Computed values

r²SCAN gives polar orthorhombic (Pca21) ZrO2 with Nd on 6.25% of the cation sites and compensating vacancies on 1.56% of the O sites (film orientation (111), +2% biaxial strain, Zr30Nd2O63 simulation cell, one quasi-random structure) (remark: not checked against measurements) an a-axis length of 5.353 Å, a b of 5.140 Å and a unit-cell dimension along the c axis of 5.166 Å.
r²SCAN gives fluorine interstitial at the Si-core 90-degree Shockley partial in carborundum (SiC) [F-43m] (Burgers vector 1/6⟨112⟩, line along ⟨110⟩, glide plane (111), core structure: glide set, with the double-period reconstruction, one defect per 12.3 Å of line) a shortest interatomic distance to F at the core in charge state +1 of 1.63 Å, a Löwdin charge on F at the dislocation core in charge state +1 of -0.40 e, a distance of the lowest-energy site from the dislocation core centre, charge state +1 of 1.1 Å and a Voronoi excess volume, before segregation, of its most favourable core site at charge +1 of 6.3 %.
r²SCAN+rVV10 gives the etch step *OH + *OH → *O + H2O(g) (H2O forming from OH and a neighbouring OH; once the site has reacted with 2 HBr) on bare α-Al2O3(1-102) slab (lateral cell size: 1.22 nm²) a O-H distance at the transition state (a bond that the reaction forms) of 1.14 Å, a scissile O–H bond length in the transition structure of 1.37 Å, a O-Al distance at the transition state (a bond that the reaction breaks, shortest of 3) of 1.86 Å, a O-Al distance at the transition state (a bond that the reaction breaks, longest of 3) of 2.91 Å and a transition-state imaginary frequency ν‡ (lower limit) of 698 cm^-1.
rev-vdW-DF2 predicts that an ordered monolayer of the alcohol C18H38O (R-OH → RO* + ½ H2, R = octadecyl) on bare Rh(111) (5.36 molecules per nm², 1 per cell) (remark: this kind of calculation missed its lab check; such changes were mostly too negative) has a coating-induced work function change of -1.66 eV.
r²SCAN on r²SCAN+rVV10 geometries predicts that an F atom (in F5W; bonded to W; 1.9 Å above the adsorbate-free surface's top heavy atom; one of 2 alike) of the adsorbed product of the step WF6 → WF5* + F* on bare monoclinic HfO2(-111) (coverage 0.76 per nm²) (remark: the product may have lower forms) has a ground-state q_Bader(F) of -0.59 e and a range of initial-state F 1s core-level shifts among like atoms (max − min) of 0.31 eV.
ωB97X-D3(BJ) predicts that the transition state of the gas-phase protolysis Si(CH3)4 + CH3OH → Si(CH3)3(OCH3) + CH4 (singlet path) has a r(H–C) for the bond being formed of 1.55 Å and a MBO(H···C) for the bond being formed of 0.30.
harmonic transition-state theory on optB88-vdW//rev-vdW-DF2 predicts that the reaction NiCp(NO)* → Ni(NO)* + (Cp)* on Ni-terminated δ-Ni2Si(100) (axes b < a < c) precovered with 2.9 N(CH3)2 per nm² (periodic surface cell of 1.05 square nanometres) (remark: the same calculation in rev-vdW-DF2 missed its lab check on clean surfaces' barriers; the layer rearranges into a higher form than its reference, and a lower one may exist; an adsorbate's ring lies on the surface, and has nearly left its metal; the barrier may be too high, as the path starts above the reactants' lowest state; a lower path, on which other bonds change too, may exist; may be too fast, as any rise to the separated fragments isn't counted) has a log10 kf(200 °C) in s⁻¹ of -1.2, a log10 kf(300 °C) in s⁻¹ of 1.4 and a log10 kf(400 °C) in s⁻¹ of 3.2.
DD-PBE0 on HSE06 geometries gives a substitutional vanadium atom in cubic diamond (carbon) (charge state -1, S = 1, approximately Td symmetry) a spin population summed over all C atoms of 0.35 electrons and a spin population summed over all V atoms of 1.65 electrons.
LAK on r²SCAN geometries predicts that an O atom (bonded to 3 In; 2.84 Å from the defect) at interstitial H (charge -1; as a hydroxyl; nearest metals Ga at 2.3 Å, In at 2.3 Å, In at 2.6 Å, In at 2.9 Å and Ga at 2.9 Å) in amorphous In-Ga-Zn oxide (In:Ga:Zn = 3:2:1) (remark: such values missed their lab check; a learned potential made the glass; it may ionize in a larger cell; metals trap two of the electrons, and in HSE06 such forms are almost never as stable as charge +1) has a C_Q(¹⁷O) of 5.06 MHz.
transition-state theory on HSE06-D3(BJ)//r²SCAN+rVV10 with a CCSD(T) cluster correction predicts that the reaction GaCH3(g) + H* → GaH(CH3)* (insertion in a surface bond) at a surface Ge atom on H-passivated Ge(111) (1.25 nm² simulation cell) (remark: not checked against measurements) has a log10 of the number of barrier crossings per second per free site from the gas at 1 Torr, 300 °C of -3.2, a log10 of the number of barrier crossings per second per free site from the gas at 1 Torr, 400 °C of -2.3, a log10 of the number of barrier crossings per second per free site from the gas at 1 Torr, 500 °C of -1.7, a base-10 logarithm of the rate constant (s⁻¹) at 300 °C, with the adsorbed state as the initial state of 4.1, a base-10 logarithm of the rate constant (s⁻¹) at 400 °C, with the adsorbed state as the initial state of 5.3 and a base-10 logarithm of the rate constant (s⁻¹) at 500 °C, with the adsorbed state as the initial state of 6.1.
RPBE//rev-vdW-DF2 predicts that the reaction ZrCp2Cl2* → ZrCp2Cl* + Cl* on Si-terminated ZrSi2(021) (axes c < a < b) (remark: this method puts whole depositions too far uphill) has a ΔE_rxn (species adsorbed separately) of -0.51 eV.
HSE06 + transition-state theory with a kT/h prefactor predicts that a Si dangling bond (backed by three O) near the interface of SiO2 on Si0.75Ge0.25(110) strained to Si (4.3 Å into the amorphous SiO2 from interface 2, total charge 0, reaction: Si-H → bare Si + H on a nearby anion) (remark: one path at one site in one model; the products have a lower arrangement; this method missed its lab check) has a base-10 logarithm of the reverse rate constant (s⁻¹) including zero-point energy at 125 °C of 5.1 and a base-10 logarithm of the reverse rate constant (s⁻¹) including zero-point energy at 400 °C of 8.5.
HISS predicts that an N dangling bond (backed by two Ga and one Al) with added F near the interface of Si3N4 on the polar faces of Al0.25Ga0.75N (1.1 Å into the Al0.25Ga0.75N from interface 2, the N face, (000-1), of Al0.25Ga0.75N against Si3N4) (remark: one site in one model; a lower structure may be missing; the passivant doesn't stay bonded at the defect; the defect moves or rebonds away from this site; the same calculation in HSE06 missed its lab check) has a 0/-1 trap level above the Al0.25Ga0.75N valence band edge of 2.09 eV and a -1/-2 trap level above the Al0.25Ga0.75N valence band edge of 2.45 eV.
r²SCAN+rVV10 gives Pca21-phase ZrO2 with magnesium on 3.12% of its cation sites, 1.56% of its O sites vacant to compensate and a further 3.12% vacant without compensation (unstressed, disorder represented by a single Zr31MgO61 quasirandom cell) an effective coordination number of magnesium of 5.7, an average first-shell bond length of Mg of 2.123 Å, an effective coordination number of zirconium of 6.4, an average first-shell bond length of Zr of 2.140 Å, an effective coordination number of oxygen of 3.4 and an average first-shell bond length of O of 2.140 Å.
PBEsol on r²SCAN geometries predicts that the S PKA in tungsten disulphide (WS2) (2H structure, 3-fold W coordination, 150 atoms per simulation cell, 0 K, r2SCAN+rVV10 lattice, initial velocity ≈3° from [000-1] and 128° from one of the atom's outgoing bond vectors, along a line missing the W 4.7 Å ahead by 0.2 Å, single 9.09 eV recoil event) (remark: not checked against measurements) has a stored defect energy after relaxation of 6.11 eV.
r²SCAN gives vacancy-mediated La diffusion in niobium trialuminide (NbAl3) [I4/mmm] (substitutional on the Al site, paired with V_Al) (remark: not checked against measurements; activation energies built on it missed their lab check) a migration energy in the (001) plane of 2.70 eV, an upper bound on the migration barrier for three-dimensional diffusion of 3.18 eV and a highest saddle-point energy for solute jumps, relative to the most stable solute–vacancy pair of 2.70 eV.
DD-PBE0 on HSE06 geometries gives S on N's site next to Zr on Al's site in wurtzite AlN [P63mc] (charge -1, spin 1/2, about C1 symmetry, nucleus: Zr with 4 N at 2.13 to 2.50 Å and 1 S at 2.42 Å, part of the defect and with the most spin) (remark: hardly checked against measurements for such a metal; the ground state is unsure; much of the isotropic part may be the PAW potential's error; the isotropic part is numerically unsure by about 3 MHz; the orbital term is left out, and may be large; the isotropic part lacks core polarization) a ⁹¹Zr isotropic hyperfine coupling constant of 73.1 MHz.
HSE06 ΔSCF on r²SCAN geometries predicts that an O atom (neighbours Ga at 1.90 Å (which has 4 O), Ga at 1.97 Å (3 O), In at 2.12 Å (6 O); 2.34 Å from the defect) at an O vacancy with one H 2.9 Å away (charge -1; as H on metal; the missing O was bonded to 4 Ga; the metals nearest to the vacant site are Ga at 1.4 Å, Ga at 1.5 Å, Ga at 2.4 Å, Ga at 3.5 Å and Ga at 3.8 Å) in amorphous InGaO_x (In/Ga = 1/5) (remark: not checked against measurements; a learned potential made the glass; metals trap two of the electrons, and in HSE06 such forms are almost never as stable as charge +1; without the cell's charged background, about 0.2 eV higher per unit of positive charge) has an O 1s core-level binding energy shift relative to the O average in the defect-free film of -0.98 eV.
HSE06 on r²SCAN geometries gives an O atom (neighbours Ga at 1.81 Å (which has 4 O), Zn at 1.95 Å (5 O), Zn at 2.06 Å (4 O); 2.44 Å from the defect) at an O vacancy with one H 2.9 Å away (charge -1; as H on metal; the missing O was bonded to 3 Ga; the metals nearest to the vacant site are Ga at 1.6 Å, Ga at 1.6 Å, Ga at 2.1 Å, Ga at 3.4 Å and Ga at 3.4 Å) in amorphous GaZnO_x (Ga/Zn = 5/1) (remark: such values missed their lab check; a learned potential made the glass; metals trap two of the electrons) a C_Q(¹⁷O) of 4.52 MHz and an EFG asymmetry parameter η of 0.69.
HSE06 on r²SCAN geometries gives Fd-3m Ge_(1−x)Zn_x with x = 1.56% (6.8×10²⁰ substitutional Zn atoms per cm³) (periodic charge-neutral doping, pristine r2SCAN lattice constants, SOC not included, using the L-valley conduction band edge) (remark: not checked against measurements) a hole Fermi energy (Ev − EF) with the acceptors replaced by host atoms and their holes compensated by jellium of 0.495 eV.
PBEsol predicts that Re_5 cluster on the clean distorted cubic TaN(100) surface (unreacted with the surface) (remark: the same calculation in r2SCAN+rVV10 missed its lab check; rests on an intact structure that is metastable against reacting with the surface; a soft, vacancy-free slab, unlike the real crystal; the flat form isn't level) has a flat-lying to heaped or upright conversion energy of -0.99 eV.
ωB97M-V/SMD//B3LYP-D4 with no outer waters and a literature proton hydration energy predicts that the ligand exchange [Ru(OH)4(H2O)2] + HSO4⁻ + H⁺ → [RuO(SO4)(H2O)4] + H2O in water (ligand, in any protonation state: sulfate) (remark: not checked against measurements, and ωB97M-V/SMD's mean absolute error on binding constants is 9.3 log units) has a log K value for the reaction at 25 °C of 6.9 and a standard Gibbs free energy of reaction at 25 °C of -39.6 kJ mol⁻¹.
rev-vdW-DF2 gives AlI adsorbed on (110)-oriented, Al/Rh-terminated RhAl after prior adsorption of 13.8 F atoms per nm² (periodic surface cell of 1.01 square nanometres) (remark: the surface itself rearranges; the layer rearranges into a lower form than its reference; an adsorbed state may be short-lived; may include a further rebuilding of the surface; the layer is metastable) a net Bader charge of the adsorbate of 1.94 e, a work function shift upon adsorption of -1.02 eV and a maximum harmonic vibrational wavenumber of the adsorbate of 414 cm^-1.
HSE06 gives Ag_Li in ferroelectric LN (remark: a less sure level; a charge may not be stable) an emission linewidth at 300 K for electron capture by the +1 charge state of 0.75 eV.